Calculated properties

| Compound | Space group | Functional | Remark | Result | observed |
|---|---|---|---|---|---|
| PdPtNi3GeSi3 | Pm | r²SCAN | - | mass per unit volume 9.013 g cm⁻³; nearest-neighbor distance averaged over all atoms 2.377 angstrom; cell length a 6.090 angstrom; lattice parameter b 3.547 angstrom; cell length c 6.193 angstrom; conventional unit cell angle β 119.1 ° | - |
| BaPbCa₂SbBiS | No. 107 | HSE | - | mass per unit volume 5.444 g cm⁻³; nearest-neighbor distance averaged over all atoms 2.911 angstrom; cell length a 5.225 angstrom; cell length c 17.59 angstrom; mean shortest distance from Ba to any other atom 3.017 angstrom; mean shortest distance from Pb to any other atom 3.070 angstrom | - |
| VNbO₅ | No. 31 | HSE06+D3 | - | mass per unit volume 4.108 g cm⁻³; nearest-neighbor distance averaged over all atoms 1.749 angstrom; cell length a 3.683 angstrom; lattice parameter b 4.012 angstrom; cell length c 12.24 angstrom; V–neighbour distance averaged over the 5 closest atoms 1.837 angstrom | - |
| Pd₂CaSrO₆ | No. 38 | r²SCAN | - | mass per unit volume 6.143 g cm⁻³; nearest-neighbor distance averaged over all atoms 2.093 angstrom; cell length a 7.511 angstrom; lattice parameter b 3.139 angstrom; cell length c 10.01 angstrom; Ca–neighbour distance averaged over the 8 closest atoms 2.449 angstrom | - |
| ordered NbSe₀.₇₅S₁.₂₅ | No. 8 | r2SCAN+D3(BJ) | - | mass per unit volume 5.223 g cm⁻³; nearest-neighbor distance averaged over all atoms 2.502 angstrom; cell length a 11.81 angstrom; lattice parameter b 6.824 angstrom; cell length c 6.064 angstrom; conventional unit cell angle β 90.70 ° | - |
| Ca4Mg4SiGe3 | I4mm | HSE | - | mass per unit volume 2.941 g cm⁻³; nearest-neighbor distance averaged over all atoms 2.883 angstrom; cell length a 6.225 angstrom; cell length c 14.68 angstrom; Ge–neighbour distance averaged over the 9 closest atoms 3.015 angstrom; Si–neighbour distance averaged over the 9 closest atoms 3.008 angstrom | - |
| NiCo₄Ru₄Fe | No. 83 | GGA-PBEsol | - | mass per unit volume 10.70 g cm⁻³; nearest-neighbor distance averaged over all atoms 2.423 angstrom; cell length a 6.604 angstrom; cell length c 2.685 angstrom; Fe–neighbour distance averaged over the 8 closest atoms 2.324 angstrom; Ru–neighbour distance averaged over the 8 closest atoms 2.535 angstrom | - |
| ordered Ba₅As₁.₅P₁.₅ | No. 38 | r²SCAN | - | mass per unit volume 4.757 g cm⁻³; nearest-neighbor distance averaged over all atoms 3.285 angstrom; cell length a 7.726 angstrom; lattice parameter b 16.27 angstrom; cell length c 9.388 angstrom; As–neighbour distance averaged over the 7 closest atoms 3.395 angstrom | - |
| CdZn₅S₅Se | No. 3 | HSE | - | mass per unit volume 4.403 g cm⁻³; nearest-neighbor distance averaged over all atoms 2.378 angstrom; cell length a 5.549 angstrom; lattice parameter b 5.548 angstrom; cell length c 8.761 angstrom; conventional unit cell angle β 108.4 ° | - |
| BiSb₃SeTe₅ | No. 44 | r²SCAN | - | mass per unit volume 6.759 g cm⁻³; nearest-neighbor distance averaged over all atoms 3.018 angstrom; cell length a 4.312 angstrom; lattice parameter b 6.346 angstrom; cell length c 23.19 angstrom; Sb–neighbour distance averaged over the 6 closest atoms 3.153 angstrom | - |
| Zn₆Au₂CuTa₃ | No. 65 | r²SCAN | - | mass per unit volume 12.67 g cm⁻³; nearest-neighbor distance averaged over all atoms 2.697 angstrom; cell length a 4.002 angstrom; lattice parameter b 12.08 angstrom; cell length c 7.551 angstrom; Cu–neighbour distance averaged over the 12 closest atoms 2.716 angstrom | - |
| NiBaSiGe | No. 6 | GGA-PBEsol | - | mass per unit volume 6.068 g cm⁻³; nearest-neighbor distance averaged over all atoms 2.598 angstrom; Ge–neighbour distance averaged over the 3 closest atoms 2.480 angstrom; Si–neighbour distance averaged over the 3 closest atoms 2.453 angstrom | - |
| Y₅LaSb₃As₃ | No. 8 | r²SCAN | - | mass per unit volume 5.767 g cm⁻³; nearest-neighbor distance averaged over all atoms 2.964 angstrom; cell length a 7.464 angstrom; lattice parameter b 12.90 angstrom; cell length c 7.432 angstrom; conventional unit cell angle β 109.2 ° | - |
| Au₅Cu₃ | No. 38 | r²SCAN | - | mass per unit volume 15.78 g cm⁻³; nearest-neighbor distance averaged over all atoms 2.719 angstrom; cell length a 4.583 angstrom; lattice parameter b 5.725 angstrom; cell length c 9.431 angstrom; Cu–neighbour distance averaged over the 12 closest atoms 2.794 angstrom | - |
| TaSe₂ | No. 12 | r2SCAN+D3(BJ) | - | mass per unit volume 8.545 g cm⁻³; nearest-neighbor distance averaged over all atoms 2.550 angstrom; cell length a 13.78 angstrom; lattice parameter b 3.483 angstrom; cell length c 8.774 angstrom; conventional unit cell angle β 110.2 ° | TaSe2 (α): density 8.6 g/cm³ |
| Pb3CdS4 | Pm-3m | r²SCAN | - | mass per unit volume 7.112 g cm⁻³; nearest-neighbor distance averaged over all atoms 2.930 angstrom; cell length a 5.861 angstrom; Pb–neighbour distance averaged over the 6 closest atoms 2.930 angstrom | - |
| hexagonal Pd₂Ge | - | r²SCAN | - | mass per unit volume 10.52 g cm⁻³; nearest-neighbor distance averaged over all atoms 2.533 angstrom; cell length a 6.708 angstrom; cell length c 3.470 angstrom; Pd–neighbour distance averaged over the 10 closest atoms 2.758 angstrom | density 10.69 g/cm³ (Fe2P type, X-ray density), a = 6.67 Å (C22) |
| Ir₃NiMo₂Hg₂ | No. 107 | r²SCAN | - | mass per unit volume 16.40 g cm⁻³; nearest-neighbor distance averaged over all atoms 2.702 angstrom; cell length a 3.983 angstrom; cell length c 15.68 angstrom; Ir–neighbour distance averaged over the 12 closest atoms 2.808 angstrom; Ni–neighbour distance averaged over the 12 closest atoms 2.793 angstrom | - |
| Ag2Cu2Pd | Amm2 | r²SCAN | - | mass per unit volume 10.26 g cm⁻³; nearest-neighbor distance averaged over all atoms 2.668 angstrom; cell length a 3.905 angstrom; lattice parameter b 3.912 angstrom; cell length c 19.03 angstrom; Cu–neighbour distance averaged over the 12 closest atoms 2.710 angstrom | - |
| AlCo₃Y₂ | No. 166 | GGA-PBEsol | - | mass per unit volume 6.879 g cm⁻³; nearest-neighbor distance averaged over all atoms 2.576 angstrom; cell length a 5.250 angstrom; cell length c 11.58 angstrom; Co–neighbour distance averaged over the 12 closest atoms 2.759 angstrom | - |
| Pd₃NiTiSc₃ | No. 15 | GGA-PBEsol | - | mass per unit volume 7.080 g cm⁻³; nearest-neighbor distance averaged over all atoms 2.697 angstrom; cell length a 6.483 angstrom; lattice parameter b 12.76 angstrom; cell length c 6.362 angstrom; conventional unit cell angle β 90.74 ° | - |
| Pd₆Fe₁₆VMn | No. 69 | GGA-PBEsol | doubtful | mass per unit volume 9.145 g cm⁻³; nearest-neighbor distance averaged over all atoms 2.567 angstrom; cell length a 7.393 angstrom; lattice parameter b 7.430 angstrom; cell length c 21.66 angstrom; Mn–neighbour distance averaged over the 14 closest atoms 2.753 angstrom | - |
| HfNbCoGe2 | C2/m | r²SCAN | - | mass per unit volume 10.12 g cm⁻³; nearest-neighbor distance averaged over all atoms 2.438 angstrom; cell length a 9.473 angstrom; lattice parameter b 3.929 angstrom; cell length c 9.452 angstrom; conventional unit cell angle β 117.5 ° | - |
| Bi₈PdZnRh₂ | No. 139 | r²SCAN | - | mass per unit volume 10.87 g cm⁻³; nearest-neighbor distance averaged over all atoms 2.913 angstrom; cell length a 6.776 angstrom; cell length c 13.63 angstrom; Pd–neighbour distance averaged over the 8 closest atoms 2.954 angstrom; Zn–neighbour distance averaged over the 8 closest atoms 3.011 angstrom | - |